r2SCAN+D3(BJ) gives 3R-tantalum disulphide (-1% uniaxial strain along [0001]) a lowest q = 0 optical phonon frequency ν_opt (minus sign if imaginary) of 233.3 cm⁻¹.
DFT-r2SCAN predicts that MnFe₂Ni [I4/mmm, No. 139] (+1% biaxial strain in the (001) plane) (remark: doubtful: it relaxed to a cell whose proportions differ from the given one's by over 8%) has a lowest q = 0 optical phonon frequency ν_opt (minus sign if imaginary) of 175.0 cm⁻¹.
DFT-PBEsol predicts that Co2Ga2Ge [P-3m1] has a lowest q = 0 optical phonon frequency ν_opt (minus sign if imaginary) of 143.4 cm⁻¹, a phonon contribution to the basal-plane electrical resistivity at 300 K of 11.12 micro-ohm cm, a phonon contribution to the c-axis resistivity at 300 K of 16.13 micro-ohm cm, an e-ph coupling constant of 0.224 and an electron MFP at 300 K of 8.843 nm.
DFT-HSE06 predicts that LaAgO₃ [Ama2, No. 40] has a lowest q = 0 optical phonon frequency ν_opt (minus sign if imaginary) of 102.7 cm⁻¹.